DFT results

Task: estimate the HISS result for an As vacancy near the interface of Al2O3 on cation-terminated In0.5Ga0.5As(001) (7.9 Å into the In0.5Ga0.5As from interface 2, the lower cation-terminated (001) face of In0.5Ga0.5As against Al2O3, at a site bonded to 2 Ga + 2 In) (remark: one site in one model; one charge is only metastable; includes a wider rearrangement of the stack; the same calculation in HSE06 missed its lab check).
Answer: trap energy E$_T$ − E$_V$ for the -1/-2 transition, with respect to the In$_{0.5}$Ga$_{0.5}$As valence band 1.37 eV